Ti3VC2N2 (space group Cm), -2.4% biaxial strain parallel to (001) by PET-MAD-S 1.6 (machine-learned potential) → V/N 9 A^3/atom